We ran transition-state theory on HSE06-D3(BJ)//r²SCAN+rVV10 on the reaction SiH3Cl(g) → SiH2Cl* + H* (dissociative adsorption; SiH2Cl goes to the Ge atom and H to the Si atom) at the two atoms of one dimer (bare Si and bare Ge) on Si(001)-(2×1):H surface, apart from the reacting sites (2.36 nm² simulation cell) (remark: r2SCAN+rVV10 missed its lab check on barriers) and found that its log10(k/s⁻¹) from the adsorbed state at 800 °C is 11.4 and its log10(k/s⁻¹) from the adsorbed state at 1000 °C is 11.5.

We ran transition-state theory on r²SCAN+rVV10 on the reaction Cl* + H* → HCl(g) (recombinative desorption; both atoms leave one Si atom) with both atoms from the first of two neighbouring top atoms that aren't dimerised (SiH-Cl and SiH-H) on otherwise H-covered Si (001)-2×1 surface with −3.0% in-plane lattice strain (2.22 nm² simulation cell) (remark: this method missed its lab check on barriers) and found that its lg(k/s⁻¹) at 400 °C is -4.8, its lg(k/s⁻¹) at 600 °C is -0.5, its lg(k/s⁻¹) at 800 °C is 2.2 and its lg(k/s⁻¹) at 1000 °C is 4.1.